Calculated properties

Al1 Hf1 Ir1 Mg1 (#216) by PET-OMAD-S (machine-learned potential) -> longitudinal speed of sound in a polycrystal 4.443 km/s, transverse speed of sound in a polycrystal 2.159 km/s, elastic Debye temperature 285.2 K
As1 Ba1 Sb1 (#156) by HSEsol -> density of states within about 0.2 eV of the Fermi level 0.161 states/eV per atom
Cs2 Na2 Te4 Ti1 (#21) by DFT (LDA) -> calculated band gap 1.29 eV
Mo1 P1 (#62) by PET-OMAD-S (machine-learned potential) -> shear modulus (Hill average) 118.1 GPa, Young's modulus (Hill average) 296.5 GPa, energy relative to the WC type structure 88.14 meV/atom, Poisson's ratio (Hill average) 0.255, longitudinal speed of sound in a polycrystal 6.952 km/s, transverse speed of sound in a polycrystal 3.985 km/s